Computed values

r²SCAN run on TiSi2 in Fddd, Ga on Si's site, with a the shortest axis and c the longest (remark: not checked against measurements) finished: relative formation energy of Ga (most stable site = 0) under extreme Ti-rich conditions, at which a native defect forms at no energy cost = 0.00 eV, relative formation energy of Ga (most stable site = 0) under extreme Si-rich conditions, at which a native defect forms at no energy cost = 1.15 eV, formation energy relative to the most stable Ga site, at the midpoint of the chemical potential range = 0.00 eV
ωB97M-V//ωB97X-D3(BJ) run on fragmentation pathway [NCl3]⁺ → NCl2 + [Cl]⁺ (gas phase) (remark: not checked against measurements) finished: dissociation energy D_0 = 4.95 eV
DD-PBE0 on r²SCAN geometries run on single La interstitial in H-free a-SiOC containing 9% C, net charge +1, mean of the cells (remark: not checked against measurements; the glass is a bond-switching model; an electronic state is unsure; a lower path may be missing) finished: Em for migration 10 Å away from the lowest-energy site = 3.65 eV
HSE run on ferroelectric orthorhombic phase of HfO2 with 75% Zr on cation sites, the dopants filling neighbouring cation layers perpendicular to [010] one after another, stress-free Zr24Hf8O64 cell, monodomain, 1 = long axis, 3 = polarization direction with fluorite as the nonpolar reference (remark: not checked against measurements) finished: piezoelectric charge constant d33 = -1.7 pm/V, piezoelectric charge constant d31 = -4.1 pm/V, piezoelectric charge constant d32 = -2.2 pm/V, piezoelectric charge constant d15 = -3.7 pm/V, piezoelectric charge constant d24 = 6.7 pm/V, effective thin-film piezoelectric constant d33,f, clamped in plane, along c = -3.45 pm/V
rev-vdW-DF2 run on XeF2 adsorbed on the clean Ir(111) surface, coverage 0.98 per nm², reacted: split into Xe (on Ir) and 2 × F (on Ir), 2 Xe-F bonds opened finished: shortest bond from adsorbate F to surface Ir = 1.96 angstrom
r²SCAN run on monoclinic zirconium(IV) oxide in No. 14, In_Zr defect, charge-state-specific ground-state geometry (remark: not checked against measurements) finished: lowest principal value of the defect elastic dipole, q = -1, Fermi energy at the valence-band maximum (expansion positive) = 2.1 eV, second-largest principal value of the elastic dipole tensor Pij at q = -1 with the Fermi level at the valence band edge (positive sign for expansion) = 2.3 eV, largest principal elastic dipole component, q = -1, Fermi level referenced to and set at the VBM (positive sign for lattice dilation) = 6.5 eV
r²SCAN+rVV10 run on amorphous Si2N2O network, reaction Si-N + H2 → Si-H + H-N of one molecule with one Si-N bond, at one 1.73 Å bond picked as typical, with the attacked Si bonded to 1 O and 3 N, and the leaving N to 3 Si at angles of 86° and 119° to the bond, before the molecule comes (remark: a learned potential made the glass) finished: Bader charge on the attacked Si atom = 3.12 e, partial charge (Bader) on the leaving N = -2.34 e
r²SCAN+rVV10 run on C_Se defect in a free-standing 1T-HfSe2 monolayer (remark: depends on the cell's size; a carrier spreads over the cell; such values missed their lab check) finished: (+1/0) defect level above the top of the valence band = -0.35 eV, donor ionization energy (+1/0) = 1.31 eV, vacuum-referenced (+1/0) charge transition level = -6.25 eV, (0/-2) defect level above the top of the valence band = 0.35 eV, (0/-2) defect level below the bottom of the conduction band = 0.61 eV, vacuum-referenced (0/-2) charge transition level = -5.55 eV
HISS run on Ge (germanium), V_Ge defect, net spin moment: 2 μB for charge -2, 1 μB for charge -3 (remark: the spin is unsure; from an extrapolated curve; such barriers missed their lab check, and real ones can be far lower) finished: classical electron capture barrier at charge -2 from the configuration coordinate diagram = 0.04 eV
GGA-PBEsol run on TiN (titanium(III) nitride) in No. 225, randomly distributed substitutional O on N sites, c = 2.9/100 per lattice site, or 6% relative to N sites only finished: calculated density = 5.50 g/cm^3, volume change relative to the perfect crystal with the same number of lattice sites (uncertainty at least 0.5 percentage points) = 0.3 %
r²SCAN with HSE06 band edges run on α-trisilicon tetranitride, Al_i defect (remark: a lower state may be missing; the guest may have taken a host atom's site; the host's gap may be too narrow) finished: (-1/-2) defect level above the top of the valence band = 4.76 eV, (-1/-2) defect level below the bottom of the conduction band = 1.38 eV
CCSD(T)//PBE0-D3(BJ) run on the gas-phase reaction Rh(iPr-amd)(chd) → Rh(chd) + iPr-amd, chd: 1,3-cyclohexadiene, iPr-amd: N,N'-diisopropylacetamidinato (remark: not checked against measurements; a structure keeps a stray imaginary mode) finished: bond-breaking enthalpy at 298 K = 441.9 kJ mol⁻¹
r²SCAN+rVV10 run on 1,3-butadiene adsorbed on hydroxylated α-Al2O3(0001), with 15.3 bridging OH per nm², adsorbed without dissociation, 0.73/nm² finished: closest nonbonded contact between adsorbate C and surface H = 2.37 angstrom
one-shot HSE06 on r²SCAN+rVV10 orbitals and geometries run on unsupported 6-cation-layer (001) slab cleaved from ferroelectric o-HfO2 (Pca21), polar axis c, 1×2 cell, with 2 × (OH⁻ added on the positive face and H⁺ added on the negative face), doped with 1 Ce for Hf per 52 Å² cell, dopants in the middle layers (remark: not checked against measurements; includes a lasting rearrangement of the host; sensitive to the arrangement of H; the k-mesh can miss a band edge) finished: ionization potential E_vac − E_VBM at the positively polarized surface = 7.65 eV, ionization potential of the negatively polarized surface = 6.37 eV, E_vac − E_CBM at the positive polar face = 2.93 eV, P− surface electron affinity = 1.65 eV, calculated band gap (counting any surface states) = 4.7 eV
GGA-PBEsol run on P substituting for Al at the Σ5 (310)[001] symmetric tilt grain boundary in RhAl with the CsCl structure, one solute per 0.84 nm² of boundary area (remark: not checked against measurements; the solute relaxes over 1 Å off that site) finished: segregation energy at the most stable site, relative to a substitutional site in bulk RhAl (negative = favorable segregation) = -1.32 eV
RPBE + defect scattering theory run on Rh (elemental rhodium) in No. 225, Bi_Rh defect finished: residual resistivity per atomic percent in the dilute limit = 3.80 μΩ cm per at.%
RPBE + defect scattering theory run on Al3Zr (zirconium trialuminide) in No. 139, Zr_Al defect, Al sublattice 4d, Strukturbericht D0_23 (remark: not checked against measurements) finished: direction-averaged residual resistivity per atomic percent in the dilute limit = 43.5 μΩ cm per at.%
LC-ωPBE-D3(BJ)/SMD//B3LYP-D4 run on NH3-induced splitting of Sn(OH)3-OSn(OH)3 (SnO2 model cluster) at its Sn–O bond under aqueous conditions, 3 additional explicit waters, etchant concentration 1 mol/L, via initial coordination of the entering group to the metal (remark: this method missed its lab check; the change with temperature is unreliable; the metal has fewer neighbors than in many solids, so may react far more easily than its film; the metal may hold too few waters; ωB97M-V's barriers on metals are below measured ones; forms with a further bridge, which can be much lower, were left out) finished: log10 k (Eyring, per bond, k in s⁻¹, 80 °C, 1 M etchant) = 4.3
HSE06 on r²SCAN geometries run on amorphous indium gallium oxide with an atomic In:Ga ratio of 1:1, Ga atom (with a share of the trapped electrons; neighbours O at 1.86, 1.88 and 2.01 Å; nearest metal In at 2.70 Å; 1.6 Å from the defect) at an O vacancy (charge 0; the missing O was bonded to 1 In and 2 Ga; nearest metals Ga at 1.6 Å, In at 1.6 Å, Ga at 2.7 Å, Ga at 3.0 Å and In at 3.2 Å) (remark: such values missed their lab check; a learned potential made the glass) finished: ⁷¹Ga NMR quadrupolar coupling parameter C_Q = -22.4 MHz, quadrupole asymmetry parameter η = 0.82
transition-state theory on rev-vdW-DF2//r²SCAN+rVV10 run on clean (0001) surface of ruthenium, reaction RuO4 → RuO4* (between the inhibitors) at a full inhibitor layer of hexafluoroacetylacetone (enol) (bound by Hhfac → C5HO2F6* + ½ H2; 2.5 per nm²), 1.57 nm² slab cell, gas phase at 10 Pa (remark: not checked against measurements; from a constrained structure, not a true saddle; the top may be a constrained point on the way into the layer; with estimated vibrations) finished: log10(net TOF / s⁻¹) at 150 °C, without competing reactions = -5.2, log10(net TOF / s⁻¹) at 250 °C, without competing reactions = -4.1, log10(net TOF / s⁻¹) at 350 °C, without competing reactions = -3.3
r²SCAN run on nitrogen incorporated in place of oxygen in an amorphous InGaZnO4 network quenched at 270 kelvin per picosecond, fourfold-coordinated O site, originally 1.83 Å from Ga, 2.02 Å from Zn, 2.14 and 2.21 Å from two In (remark: a learned potential made the glass; not checked against measurements, and a related check on crystals missed; one site in one model) finished: (+1/-1) defect level above the top of the valence band = 0.49 eV
r²SCAN on r²SCAN+rVV10 geometries run on borophosphosilicate glass with three B and two P to 14 Si (modelled as Si28B6P4O75), reaction P-O + HF → P-F + H-O of one molecule with one P-O bond, lowest found in a search over such bonds (remark: barely checked against measurements; the glass is a bond-switching model; probably about 0.2 eV too low, to judge by coupled cluster on molecules; the molecule may have easier ways to react; a higher saddle may lie on the way; the H passes by way of another atom) finished: transition-state energy relative to the gas-phase molecule and pristine glass = 0.47 eV
ωB97X-D3(BJ) run on gaseous InPhCl2⁺, doublet, cation of: dichloro(phenyl)indium finished: zero-point energy = 2.446 eV
harmonic transition-state theory on optB88-vdW//rev-vdW-DF2 run on splitting of surface-bound CH3CHCH into surface-bound CH3CCH and one hydrogen adatom on the (001) face of beta-Mo2N terminated by molybdenum and nitrogen (remark: the same calculation in rev-vdW-DF2 missed its lab check on barriers) finished: base-10 logarithm of the forward reaction rate constant in s⁻¹ at 200 °C = 10.6, base-10 logarithm of the forward reaction rate constant in s⁻¹ at 300 °C = 11.1, base-10 logarithm of the forward reaction rate constant in s⁻¹ at 400 °C = 11.4, log10(k_rev/s⁻¹) at 300 °C, per site at unit coverages = 8.8
r²SCAN run on amorphous multicomponent oxide with In, Ga and Zn cations in a mole ratio of 2:1:2, Ga atom (bonded to 4 O; 2.52 Å from the defect) at interstitial H (charge +1; as a hydroxyl; nearest metals Zn at 2.4 Å, In at 2.5 Å, Ga at 2.5 Å, Ga at 2.5 Å and Zn at 2.6 Å) (remark: such values missed their lab check; a learned potential made the glass) finished: ⁷¹Ga NMR quadrupolar coupling parameter C_Q = 23.3 MHz, quadrupole asymmetry parameter η = 0.36
HSE06 (relaxed in HSE06) run on H_i in a-Ga-Zn-O (Ga:Zn = 2:1), model 7 (168 atoms/cell) (remark: a learned potential made the glass; the activation energy is too high, to judge by measurements) finished: long-range migration barrier from the lowest-energy site, charge state +1 = 1.29 eV
r²SCAN+rVV10 run on clean (111) surface of copper, reaction Hf(NMe2)4 → C8H23HfN4* + H* (by C-H scission; Hf(NMe2)4 = tetrakis(dimethylamido)hafnium) at a full inhibitor layer of butyl(dimethylamino)dimethylsilane (bound by SiMe2(nBu)(NMe2) → SiC8H20N* + ½ H2; 1.3 per nm²), less one molecule per cell,, 1.48 nm² surface unit cell finished: length of the reacting C–H bond in the transition-state structure = 1.88 angstrom, length of the reacting H–Cu bond in the transition-state structure = 1.73 angstrom, length of the reacting C–Cu bond in the transition-state structure = 3.07 angstrom
r²SCAN+rVV10 with HSE06 band edges run on trigonal tellurium in No. 152, B_i defect (remark: a lower state may be missing; a further charge may be stable; this method missed its lab check) finished: highest stable charge q = 1 e, lowest stable defect charge state = -1 e
r²SCAN on r²SCAN+rVV10 geometries run on amorphous TiO2 network, reaction Ti-O + HF → Ti-F + H-O of one molecule with one Ti-O bond, for one 1.88 Å Ti–O bond chosen for its low-energy transition state, attacked Ti coordinated by 6 O, leaving O by 3 Ti, Ti–O–Ti angles 94° and 131° to that bond (remark: barely checked against measurements; a learned potential made the glass; probably about 0.2 eV too low, to judge by coupled cluster on molecules; the search is unsure in glasses with a metal; the attacked bond doesn't fully break; a higher saddle may lie on the way) finished: transition-state energy relative to the gas-phase molecule and pristine glass = 0.06 eV, activation energy Ea from the lowest-energy pre-reaction state at the bond = 0.27 eV
PBE0-D3(BJ) run on gas-phase reaction InMe2(O2CH) → InHMe2 + CO2 (remark: not checked against measurements) finished: ΔH(298 K) of reaction = 112.3 kJ mol⁻¹, entropy of reaction at 298 K and 1 bar = 146 J/(mol K)
r²SCAN-D4//ωB97X-D3(BJ) run on gas-phase dissociative ionization e⁻ + SbH2(SMe) → SbH(SMe)⁺ + H + 2 e⁻ (remark: not checked against measurements) finished: thermodynamic energy threshold E_thr at 0 K = 10.01 eV
r²SCAN run on amorphous multicomponent oxide with In, Ga and Zn cations in a mole ratio of 5:1:3, O atom (bonded to 2 In and 1 Zn; to 2 In and 2 Zn without the defect; 3.19 Å from the defect) at an O vacancy (charge +2; the missing O was bonded to 3 In and 1 Zn; nearest metals In at 2.3 Å, In at 2.3 Å, Zn at 2.6 Å, In at 2.6 Å and In at 3.7 Å) (remark: such values missed their lab check; a learned potential made the glass; the sign means little, as η is near 1) finished: C_Q(¹⁷O) = -3.97 MHz, quadrupole asymmetry parameter η = 0.92